bilayer of WSiGeN4 (N-Si-N-W-N-Ge-N from the bottom) on WSiGeN4 (N-Ge-N-W-N-Si-N from the bottom) in AbBcBbA CbBaBbC stacking, stacking sequence read from the bottom up, capital letters denote anions by optB86b-vdW (remark: not checked against measurements) -> energy relative to AbBcBbA BaAcAaB stacking 48.94 meV per unit cell, interlayer spacing between the facing atomic planes 3.124 Å, interlayer shear mode of rigid layers 7.2 cm-1, interlayer breathing mode of rigid layers 24.2 cm-1